trigonal Ti3NbGa2N2 (No. 156) by r2SCAN meta-GGA (remark: without LO-TO splitting) -> highest optical phonon frequency at Γ 591 cm⁻¹